Crystal; Space group; Case; Method; Result
Pt4Sn3Sb2Se3; R3; -; r²SCAN; "mass per unit volume 10.38 g/cc; atomization energy per atom 4.36 eV atom⁻¹"
cubic dimagnesium silicide; -; -; HSE06; total magnetic moment per atom 0.00 μ_B/atom
Zr3V2Sn3B; P63/mcm; -; r²SCAN; ΔHf -0.59 eV atom⁻¹
LiMg2Pd; Fm-3m; -; r²SCAN; total magnetic moment per atom 0.00 μ_B/atom
ScHf2Ti5N8; I4/mmm; wavelength: 633, thickness: 10; PBEsol; "a* 8; b* color value (+ yellow, − blue) 58; chroma 59; flat-surface solar absorptance 28 %; visible light transmittance of a film 10 nm thick 74 %; width of the hyperbolic energy window 0.00 eV"
Li3CoN2; P-4m2; -; r²SCAN; "mass per unit volume 3.39 g/cc; ΔE vs. competing phases 45 meV/atom; atomization energy per atom 3.53 eV atom⁻¹; density of states at the Fermi energy 0.33 per eV per atom"
Ir3Si; I4/mcm; -; time-dependent LDA; TDDFT principal electron energy-loss peak position 29.6 eV
SrPdP; P213; -; r²SCAN; "lowest Drude plasma frequency in any crystal direction 1.20 eV; maximum plasma frequency over all directions 1.20 eV; vF (rms) 2.64 10⁵ m/s; resistivity–MFP product 100.7 10⁻¹⁶ Ω m²; resistivity times electron mean free path along the axis where the product is smallest 100.7 10⁻¹⁶ Ω m²; ρλ figure of merit along the least favorable axis 100.7 10⁻¹⁶ Ω m²"